Calculated properties

Compound	Symmetry	System	Theory	Remark	Result
polar orthorhombic (Pca21) Hf0.25Zr0.75O2 with La on 6.25% of the cation sites and compensating vacancies on 1.56% of the O sites	-	stress-free, one quasi-random Zr23Hf7La2O63 cell, single domain, axis 1 the long one and 3 along the polarization as counted from fluorite	r2SCAN+rVV10	-	clamped-ion term e33^(0) 0.60 C m⁻²; internal-strain part of the piezoelectric stress constant e33 -2.22 C m⁻²; clamped-ion elastic stiffness constant c33 413 GPa
gamma-indium(II) selenide	R3m, no. 160	interstitial Ag atom, in the growth that favours it most, with chemical potentials relative to the elements of 0 eV for Ag	r2SCAN+rVV10 with HSE06 band edges + a hydrogenic model with r2SCAN's band mass	a lower state may be missing; not checked against measurements	ΔEf(q = 0) with the Fermi energy at the VBM 1.35 eV
reaction Rh(acac)(cod)* → Rh(cyclo[CH2CH2CHCHCH2CHCHCH])(acac)* + H* on Rh(211) precovered with 11.2 H per nm²	-	1.78 nm² cell, acac: acetylacetonate, cod: 1,5-cyclooctadiene	rev-vdW-DF2	-	C-H separation at the saddle point for the dissociating bond 1.55 Å; rigid-slab imaginary frequency at the first-order saddle point, given as a positive number 626 1/cm; net QTAIM charge on the adsorbate in the transition state -0.07 e; E_ZPE(TS) − E_ZPE(IS) -0.13 eV
the aqueous cleavage of the Si-N bond of Si(NHSiH3)F2-NHSiH3 (a cluster model of silicon nitride) by water (helped by NH3)	-	3 further explicit waters, etchant at 1 mol/L, associative path	LC-ωPBE-D3(BJ)/SMD//B3LYP-D4	this method missed its lab check; ωB97M-V's Si-N barriers are far below those from measured etch rates	Δ‡G at 25 °C (greatest increase from the reactants or any preceding local minimum) 41.8 kJ mol⁻¹; log10 of the pseudo-first-order Eyring rate constant per bond in s⁻¹ at 25 °C and 1 mol/L etchant 5.5
a-In–Ga–Zn–O with cation ratio In:Ga:Zn = 1:4:1	-	O atom (bonded to 3 Ga; 2.83 Å from the defect) at an O vacancy (charge +2; the missing O was bonded to 1 In, 1 Ga and 1 Zn; nearest metals Ga at 2.0 Å, Zn at 2.3 Å, In at 2.8 Å, Ga at 3.1 Å and Zn at 3.1 Å)	LAK on r2SCAN geometries	such values missed their lab check; a learned potential made the glass; includes a lasting rearrangement of the glass	electric quadrupole coupling constant C_Q of the O-17 nucleus 5.14 MHz
Ta4N5	I4/m, no. 87	O hopping between interstitial positions, in the fastest direction, along [001]	PBEsol + harmonic transition-state theory on rescaled r2SCAN geometries and vibrations	not checked against measurements; most of the impurity would be trapped at vacancies, so a measured diffusivity would be lower	log₁₀ D (D in m²/s) at 100 °C -30.8; log₁₀ D (D in m²/s) at 400 °C -19.9; log₁₀ D (D in m²/s) at 800 °C -14.8; activation energy for diffusion from the Arrhenius slope at 400 °C 1.82 eV; log₁₀ of the diffusivity prefactor in m²/s at 400 °C -6.2
a-In–Ga–Zn–O with cation ratio In:Ga:Zn = 2:1:1	-	O atom (bonded to 2 In and 1 Ga; 3.33 Å from the defect) at an O vacancy holding one H (charge -1; as H on metal; the missing O was bonded to 1 In, 1 Ga and 1 Zn; nearest metals Ga at 1.5 Å, In at 1.8 Å, Zn at 2.1 Å, In at 3.6 Å and In at 3.6 Å)	r2SCAN	not checked against measurements; a learned potential made the glass; it may ionize in a larger cell; metals trap two of the electrons, and in HSE06 such forms are almost never as stable as charge +1; without the cell's charged background, about 0.2 eV higher per unit of positive charge; with the core hole its sign may differ	initial-state contribution to the O 1s binding energy shift from the average over O atoms in the defect-free film -0.46 eV; O 1s binding energy shift without final-state effects, relative to the same atom in the absence of the defect -0.22 eV
TiSi2O6 (amorphous)	-	reaction Si-O + NH3 → Si-NH2 + H-O of one molecule with one Si-O bond, at one 1.6 Å bond picked as typical, with the attacked Si bonded to 4 O, and the leaving O to 1 Si and 2 Ti at angles of 100° and 151° to the bond	r2SCAN+rVV10	a learned potential made the glass; other bonds change too; the attacked bond doesn't fully break; includes a lasting rearrangement of the glass	transition-state ΔZPE with respect to the free molecule and the bare glass 0.00 eV; zero-point energy correction to the reaction energy (relative to the free gas and the empty glass) 0.14 eV
Sn at the Σ5 (310)[001] symmetric tilt grain boundary in fcc Ir	-	substituting on the most compressed Ir site, one solute atom per 0.94 nm²	r2SCAN	this method missed its lab check	solute binding energy relative to a substitutional site in bulk Ir, negative if bound -0.18 eV
substitutional W at the Si site 3.4 Å below the Si/Ti-terminated TiSi(210) surface	-	axes b < c < a	r2SCAN+rVV10 on rescaled rev-vdW-DF2 geometries	the same calculation in rev-vdW-DF2 missed its lab check on pure metals	substitutional formation energy E_form (W supplied by solid tungsten, Si removed to solid silicon) 3.34 eV; impurity segregation energy, E(this site) − E(same site type 5.0 Å deep) -0.07 eV
pristine Al(111)	-	ordered monolayer of the phosphonic acid C2H7O3P (R-PO(OH)2 → RPO3H* + ½ H2, R = ethyl), 4.84 molecules per nm², 1 per cell	BEEF-vdW on rev-vdW-DF2 geometries	this kind of calculation missed its lab check; such changes were mostly too negative; a thicker slab binds a little more weakly	ΔΦ -2.06 eV
periodic anatase TiO2/SnO2 (001) heterostructure	-	2 and 1 cation planes in turn, stress-free, space group I41/amd, the ideal anatase cell's axes a ≤ b	PBEsol	the same calculation in r2SCAN+rVV10 missed its lab check	a-axis soft-mode frequency 109 1/cm; b-axis soft-mode frequency 109 1/cm; soft phonon frequency for polarization along c 392 1/cm; fraction of the a-axis ionic permittivity due to the soft mode 0.55; Δε_soft/ε_ion along b 0.55; soft-mode fraction of the ionic dielectric tensor component ε_ion,cc 0.81
zinc monoxide (ZnO)	P6_3mc, no. 186	interstitial sodium at an a-type threading edge dislocation (TED), Burgers vector 1/3⟨11-20⟩, line along [0001], glide plane (1-100), core structure: 8 ring, one defect per 10.4 Å of line	r2SCAN	this method missed its lab check in Si; the core shifts or is rebuilt, so it depends on the defects' spacing	Eb to the dislocation (q = +1, Eb > 0 attractive) 1.49 eV
F/a-Al2O3 at 7.2 F atoms nm⁻²	-	surface Al atom (bonded to F, H and 4 O; 1.8 Å below the adsorbate-free surface's top heavy atom) beside intact adsorbed SiHMe3, coverage 0.90 per nm²	r2SCAN on r2SCAN+rVV10 geometries	one small patch, and a learned potential made the glass; the surface is metastable, as it has a lower form	ground-state q_Bader(Al) 2.51 e; Bader charge of Al with the core hole (hole charge included) 2.90 e
amorphous In-Ga-Zn oxide (In:Ga:Zn = 3:2:1)	-	Zn atom (neighbours O at 1.94, 1.97, 2.02 and 2.08 Å; nearest metal In at 3.00 Å; 2.35 Å from the defect) at an O vacancy (charge +2; the missing O was bonded to 1 Ga and 3 Zn; nearest metals Zn at 2.4 Å, Zn at 2.5 Å, Zn at 2.6 Å, Ga at 2.7 Å and In at 3.1 Å)	HSE06 on r2SCAN geometries	such values missed their lab check; a learned potential made the glass	⁶⁷Zn quadrupolar coupling constant C_Q 46.4 MHz; η (EFG) 0.19
zinc-blende gallium monoarsenide	F-43m, no. 216	Se substituting for As paired with a vacancy on the Ga sublattice, charge -1, spin 1/2, about Cs symmetry, nucleus: As with 3 Ga at 2.43 to 2.47 Å, with the most spin, mean of 2 alike	HSE06	probably depends on the cell's size; the isotropic part lacks core polarization; in a test radical the isotropic part was over 25% off the all-electron value	⁷⁵As hyperfine principal component A1 (ordered by increasing magnitude) 297 MHz; intermediate-magnitude principal value of the ⁷⁵As hyperfine tensor 301 MHz; ⁷⁵As A-tensor principal value A3 (ordered by increasing magnitude) 570 MHz
zinc blende AlN with In on 8.33% of the cation sites and Y on 8.33% of the cation sites	-	stress-free, one quasi-random Al40In4Y4N48 cell	r2SCAN+rVV10	the same calculation in HSE06 missed its lab check	computed band gap (counting any defect levels) 3.41 eV
non-crystalline Ga-Zn oxide of metal composition Ga:Zn = 1:5	-	Zn atom (neighbours O at 1.94 and 2.13 Å; H at 1.70 Å; nearest metal Zn at 2.43 Å; 1.61 Å from the defect) at an O vacancy with one H 2.4 Å away (charge -1; as H on metal; the missing O was bonded to 4 Zn; the metals nearest to the vacant site are Zn at 1.6 Å, Zn at 1.6 Å, Zn at 1.8 Å, Zn at 2.3 Å and Zn at 3.2 Å)	r2SCAN	not checked against measurements; a learned potential made the glass; the structure isn't a minimum in HSE06; it may ionize in a larger cell; metals trap two of the electrons, and in HSE06 such forms are almost never as stable as charge +1; without the cell's charged background, about 0.2 eV higher per unit of positive charge; with the core hole its sign may differ	initial-state contribution to the Zn 1s binding energy shift from the average over Zn atoms in the defect-free film 0.96 eV; Zn 1s binding energy shift without final-state effects, relative to the same atom in the absence of the defect 0.95 eV
non-crystalline In-Zn oxide of metal composition In:Zn = 1:2	-	nearest metal to an H on metal at an O vacancy holding two H (charge +2)	HSE06 ΔSCF on r2SCAN geometries	not checked against measurements; a learned potential made the glass	Zn 2p ΔBE spread (1σ over the 6 selected sites that are Zn) 0.13 eV
β-Si3N4(0001) slab terminated by 6.0 OH and 6.0 NH per square nanometer of surface	-	C atom (bonded to 2 H, C and Al; C-C 1.53 Å, C-Al 2.00 Å) of intact adsorbed AlEt3, coverage 0.67 per nm²	HSE06 ΔSCF on r2SCAN+rVV10 geometries	not checked against measurements; the surface is metastable, as it has a lower form	C 1s binding energy minus that of C with bonds to 2 H, C and Al in triethylaluminium vapour -0.74 eV
gaseous NiF	-	name: nickel monofluoride	binary-encounter-Bethe (BEB) theory on G0W0 levels//ωB97X-D3(BJ)	not checked against measurements	total ionisation cross section σ_ion for 70 eV electrons 5.74 Å²; total ionisation cross section σ_ion for 100 eV electrons 6.08 Å²; total ionisation cross section σ_ion for 200 eV electrons 5.76 Å²; total ionisation cross section σ_ion for 500 eV electrons 4.08 Å²; total ionisation cross section σ_ion for 1000 eV electrons 2.70 Å²
reaction Co(acac)3* → Co(acac)2* + acac* on Si-terminated CoSi2(111) precovered with 4.0 Si per nm²	-	1.49 nm² cell, acac: acetylacetonate	r2SCAN+rVV10//rev-vdW-DF2	the same calculation in rev-vdW-DF2 missed its lab check on clean surfaces' barriers; DFT didn't follow the whole path; it binds differently on the clean surface; the clean surface's cell may differ in width; the clean surface's value is doubtful	ETS(covered) − ETS(clean), both relative to the gas phase -0.93 eV
excess Ti atom in non-crystalline Si3N4	-	charge +2, Fermi level at mid-gap, mean over cells' lowest sites	r2SCAN+rVV10 on r2SCAN geometries	not checked against measurements; a learned potential made the glass; the guest binds to a flaw of the glass in some cells; charge or spin leaves the guest in some cells	insertion energy relative to bulk Ti 0.07 eV; incorporation energy relative to an isolated Ti atom -4.80 eV
wurtzite aluminium nitride	P6_3mc, no. 186	B substituting for Al paired with a vacancy on the N sublattice, net spin 0 μB at charge +3 and 1 μB at charge +2	DD-r2SCAN	-	ΔQ (+3/+2) 2.97 amu^½ Å; largest atom displacement on changing charge state, +3/+2 0.37 Å